{"formula": "MnGaNbO₆", "sg": "#102", "xc": "r2SCAN+U", "u_rms of O along c at 298 K [Å]": 0.064, "u_rms,⊥c(O, 298 K) [Å]": 0.072}
{"formula": "BiBr₂Cl", "sg": "#12", "xc": "r2SCAN+rVV10", "mean Bi on-site force constant [N/m]": 119, "mean Br on-site force constant [N/m]": 53, "mean Cl on-site force constant [N/m]": 51}
{"formula": "tetragonal Ba₂TiSi₂O₈(100)/cubic C(111)", "xc": "r2SCAN+rVV10", "shortest interatomic distance across the interface [Å]": 2.82}
{"formula": "thiospinel Ni2CoS4", "sg": "Fd-3m", "xc": "DFT-r2SCAN", "mean spins by Hirshfeld partitioning (Co) [μB]": 1.94}